G0W0 from r²SCAN (with r²SCAN's spin-orbit coupling added) predicts that tetragonal AgF4Na (space group I4/mcm) has a calculated min. direct gap (G0W0, incl. SOC) of 5.25 eV and a calculated direct QP gap minus fundamental QP gap (G_0W_0, SOC included) of 0.07 eV. G0W0 from r²SCAN (with r²SCAN's spin-orbit coupling added) predicts that RbBi2F7 (space group Cmmm) has a calculated min. direct gap (G0W0, incl. SOC) of 5.57 eV and a calculated direct QP gap minus fundamental QP gap (G_0W_0, SOC included) of 0.03 eV. G0W0 from r²SCAN (with r²SCAN's spin-orbit coupling added) predicts that RbF·H2O (space group Pnma) has a calculated min. direct gap (G0W0, incl. SOC) of 10.00 eV and a calculated direct QP gap minus fundamental QP gap (G_0W_0, SOC included) of 0.02 eV. G0W0 from r²SCAN (with r²SCAN's spin-orbit coupling added) gives orthorhombic rubidium cyanate (space group Pbcm) a calculated min. direct gap (G0W0, incl. SOC) of 8.23 eV and a calculated direct QP gap minus fundamental QP gap (G_0W_0, SOC included) of 0.00 eV. G0W0 from r²SCAN (with r²SCAN's spin-orbit coupling added) gives PbBrCl (space group Pnma) a calculated min. direct gap (G0W0, incl. SOC) of 4.56 eV and a calculated direct QP gap minus fundamental QP gap (G_0W_0, SOC included) of 0.20 eV. G0W0 from r²SCAN (with r²SCAN's spin-orbit coupling added) gives tetragonal Ba2H5Rh (space group I4mm) a calculated min. direct gap (G0W0, incl. SOC) of 0.90 eV and a calculated direct QP gap minus fundamental QP gap (G_0W_0, SOC included) of 0.02 eV. G0W0 from r²SCAN (with r²SCAN's spin-orbit coupling added) gives rhombohedral potassium bismuth sulfide (space group R-3m) a calculated min. direct gap (G0W0, incl. SOC) of 2.11 eV and a calculated direct QP gap minus fundamental QP gap (G_0W_0, SOC included) of 0.33 eV. G0W0 from r²SCAN (with r²SCAN's spin-orbit coupling added) gives Tl2BrCl (space group Amm2) a calculated min. direct gap (G0W0, incl. SOC) of 3.48 eV and a calculated direct QP gap minus fundamental QP gap (G_0W_0, SOC included) of 0.07 eV.